First-principles data

crystal, symmetry, system, method, remark, result, expt.
SnWO5, Amm2, -, MACE-MPA-0 (machine-learned potential), -, volume 14.5 Å³/atom, -
TiO2, P42/nmc, fixed HfO2 cell, GW (G0W0 from PBE), -, calculated band gap 2.85 eV, unstrained TiO2 (phase not stated): band gap 3.0 eV (298 K)
WSSe, -, "ultrathin sheet, in-plane strain: -2%, biaxial", r2SCAN+SOC, doubtful, electron affinity 3.38 eV, -
CsCl-type RuSi, Pm-3m, -, PW91, -, volume 12.8 Å³/atom, -
ZnSnO3, C2/m, -, MACE-MPA-0 (machine-learned potential), -, lowest optical phonon at the zone centre (negative if imaginary) 71.79 cm⁻¹, -
MoReSTe3, P3m1, 2 GPa, rev-vdW-DF2, -, density of states within about 0.2 eV of the Fermi level 0.566 states/eV per atom, -
Pt2InP, Pmn21, -, r2SCAN, doubtful: it includes the strain energy of another functional's geometry, formation energy -0.49 eV/atom, -
Ru2CoNiAl4, Cmmm, biaxially strained by -2% in the (001) plane, r2SCAN, -, lattice constant a 5.779 Å; lattice constant b 11.25 Å; lattice constant c 2.998 Å; density 7.286 g/cm³; mean distance to the nearest neighbour 2.499 Å; shortest distance from Al to its first shell of neighbours 2.487 Å, -